Computed values

HfSiO4 (space group I41/amd) (+3% shear strain between [110] and [001]) was studied in RS-DDH, where its calculated smallest direct gap equals 8.400 eV.

BaAlGaSe4 (space group Ama2) was studied in HSE, where its calculated smallest direct gap equals 3.513 eV.

Within HSEsol, Ti3N4 (space group C2/m) is found to have a calculated smallest direct gap of 1.234 eV.

BaSrInAsO6 (space group F-43m) was studied in HSE, where its calculated smallest direct gap equals 2.079 eV.

Ca2AgO6I (space group R3) was studied in HSE, where its calculated smallest direct gap equals 2.978 eV.

Within HSE, chalcopyrite AgGaS2 (space group I-42d) (+1.5% biaxial strain in the (110) plane) is found to have a calculated smallest direct gap of 2.175 eV, an energy relative to the unstrained cell of 3.202 meV/atom and a mean in-plane stress, positive in tension of 1.562 GPa. When unstrained AgGaS2 (I-42d) is measured, the band gap is 2.73 eV (direct).

Within r²SCAN+D3(BJ)-ATM+SOC, Cd3Zn2Se2Te3 (space group Imm2) (-1% biaxial strain in the (010) plane) is found to have a calculated smallest direct gap of 0.872 eV.

ScGaAl2N4 (space group P3m1) (-1% uniaxial strain along [0001]) was studied in HSE, where its calculated smallest direct gap equals 4.356 eV.